First-principles data

MgTi2TaN4 (#123) by DFT-r2SCAN -> ratio of the second-greatest to the greatest of the three principal plasma energies 0.99, share of sunlight that a flat surface absorbs 34 %, transmittance of daylight through a film 10 nm thick 71 %, plasmonic quality −ε1/ε2 at 633 nm 1.49, reflectance at 633 nm 67 %, contrast of the reflectance between polarisations at 633 nm 10 points